Simulation summary

tantalum nitride (TaN) in P-6m2, suspended (11-20)-oriented film, 0.44 nm in thickness,, 3 atomic layers by RPBE on rescaled r2SCAN geometries -> N(E_F) 0.499 states/(eV atom)
RuAl in Pm-3m, free-standing 1.94 nm thick (100) film, 13 atomic layers, both faces Al-terminated by r2SCAN -> N(E_F) 0.590 states/(eV atom)
tungsten (W) in Im-3m, suspended (110)-oriented film, 4.04 nm in thickness,, 18 atomic layers by r2SCAN -> N(E_F) 0.435 states/(eV atom)
cobalt aluminide (CoAl) in Pm-3m, suspended (110)-oriented film, 1.8 nm in thickness,, 9 atomic layers by RPBE on rescaled PBEsol geometries -> N(E_F) 0.428 states/(eV atom)
nickel monosilicide (NiSi) in Pnma, randomly distributed Pt_Ni substitutional defects, 3.1 per 100 lattice sites, or 6% of the Ni sites by r2SCAN on PBEsol geometries -> N(E_F) 0.26 states/(eV atom)
Ag in Fm-3m, free-standing 0.95 nm thick (111) film, 4 atomic layers by PBEsol on rescaled r2SCAN geometries -> N(E_F) 0.299 states/(eV atom)
LiAl3 in Pm-3m, randomly distributed Al_Li substitutional defects, 5.8 per 100 lattice sites, or 23% of the Li sites by LDA on PBEsol geometries -> N(E_F) 0.36 states/(eV atom)
structurally amorphous NbSi2, melt-quenched by PBEsol (remark: a learned potential made the glass) -> DOS at the Fermi level 0.46 states/(eV atom), energy above the P6222 crystal 0.394 eV/atom
TiSi2 in Cmcm, randomly placed Ti atoms on Si sites, 3.0 per 100 lattice sites, or 5% of the Si sites by LDA on PBEsol geometries -> N(E_F) 0.33 states/(eV atom)
MoSi2 in I4/mmm, free-standing 1.26 nm diameter [100] nanowire, 30 atoms per repeat, as Mo10Si20 by PBEsol + non-self-consistent spin-orbit coupling on rescaled r2SCAN geometries -> N(E_F) 0.394 states/(eV atom)
Mo5Si3 in I4/mcm, randomly placed Si atoms on Mo sites, 6.2 per 100 lattice sites, or 10% of the Mo sites by LDA on PBEsol geometries -> N(E_F) 0.60 states/(eV atom)
NiAl in Pm-3m, free-standing 0.74 nm thick (111) film, 9 atomic layers, both faces Al-terminated, with 7.1 F atoms/nm² adsorbed in an ordered layer on the top face by RPBE on rescaled r2SCAN geometries -> electronic density of states D(E_F) per atom of the conducting material 0.574 states/(eV atom)